Calculated properties

DD-PBE0 on HSE06 geometries predicts that Cl on O's site next to Ta on Zr's site in monoclinic ZrO2 (P21/c) (charge +1, spin 1/2, on the O site with 3 Zr at a mean 2.09 Å, about C1 symmetry, nucleus: Cl with 1 Ta at 2.37 Å, 2 Zr at 2.45 to 2.61 Å and 3 O at 2.63 to 2.71 Å, part of the defect, 2.37 Å from the atom with the most spin) (remark: the isotropic part lacks core polarization) has a ³⁵Cl isotropic HFCC of -5.60 MHz and an axial part b of the chlorine-35 hyperfine interaction (where A∥ = a + 2b) of 1.41 MHz.
PBEsol on HSE06 geometries predicts that the Cl_C-Ti_Si complex in 4H-SiC (4H polytype, charge +2, spin 1/2, on the quasi-cubic site of C and the quasi-cubic site of Si, about Cs symmetry, nucleus: Cl with 3 Si at 2.28 to 2.31 Å and 1 Ti at 2.42 Å, part of the defect, 2.42 Å from the atom with the most spin) (remark: rough, as it's sensitive to the k-mesh; the isotropic part lacks core polarization; in a test radical the isotropic part was over 25% off the all-electron value) has a ³⁵Cl isotropic HFCC of 11.0 MHz and an axial part b of the chlorine-35 hyperfine interaction (where A∥ = a + 2b) of -0.19 MHz.